DFT results

r2SCAN+rVV10 predicts that the (11-1) surface of C4H4N4O2Zn in P21/c (ending in half a plane of O2H2 over N, from the bulk band edges) has an E_vac − E_VBM of 7.66 eV.
r²SCAN gives a (001)-oriented surface of ordered ZnTe0.2Se0.8 in No. 119 (half a plane of Zn termination above Te, from the bulk band edges) an E_vac − E_VBM of 5.20 eV.
HSE06 gives a (021)-oriented surface of ordered Ga0.125Al0.875N in No. 8 (Al4N4 termination above GaAl3N4, from the bulk band edges) an E_vac − E_VBM of 6.63 eV.
HSE06 gives the (100) surface of BiInO3 in Pnma (ending in 2 O over BiO, from the bulk band edges) an E_vac − E_VBM of 6.56 eV.
HSE06 gives a (210)-oriented surface of ordered Cd0.25Zn0.75S in No. 215 (half a plane of Zn termination above S, Zn (out of CdZn) and S, from the bulk band edges) an E_vac − E_VBM of 6.45 eV.
HSE06 predicts that a (60-1)-oriented surface of CaSb2O4 in No. 12 (half a plane of Sb termination above O, O, O, half a plane of Sb, Ca, half a plane of Sb, O, O, O, O, O, half a plane of Sb and Ca, from the bulk band edges) has an E_vac − E_VBM of 5.72 eV.
HSE06 gives the (0001) surface of CaCuAs in P63/mmc (ending in half a plane of Ca over CuAs, from the bulk band edges) (remark: The ionisation energy lies outside the usual range, so it may be wrong) an E_vac − E_VBM of 1.39 eV.
HSE06 gives the (110) surface of Mg2(BO3)F in Pnma (ending in half a plane of O2F2 over Mg, from the bulk band edges) an E_vac − E_VBM of 7.05 eV.
r²SCAN gives a (110)-oriented surface of Zn2GeSiN4 in No. 82 (N termination above ZnSi, from the bulk band edges) an E_vac − E_VBM of 6.51 eV.
HSE06 gives a (111)-oriented surface of half-Heusler NiScSb (Sb termination above Ni, from the bulk band edges) an E_vac − E_VBM of 4.93 eV.
HSE06 gives a (11-20)-oriented surface of NiCsI3 in No. 194 (I termination above CsNiI, from the bulk band edges) an E_vac − E_VBM of 6.26 eV.
HSE06 gives a (1-10)-oriented surface of Ag2CaF6 in No. 2 (F termination above F, F and CaAg2, from the bulk band edges) an E_vac − E_VBM of 8.98 eV.
HSE06 gives the (001) surface of Zn4O3S in I-42m (ending in half a plane of Zn over OS, from the bulk band edges) an E_vac − E_VBM of 6.28 eV.
r2SCAN+rVV10 predicts that a (11-1)-oriented surface of SnHgAg2Te3S in No. 8 (Ag termination above Te, from the bulk band edges) has an E_vac − E_VBM of 5.27 eV.
HSE06 predicts that the (10-11) surface of Ba3Lu4O9 in R32 (ending in 2 O over Ba, from the bulk band edges) has an E_vac − E_VBM of 5.58 eV.
HSE06 gives a (011)-oriented surface of Al2SrSiO3N2 in No. 19 (O termination above SrO, from the bulk band edges) an E_vac − E_VBM of 6.28 eV.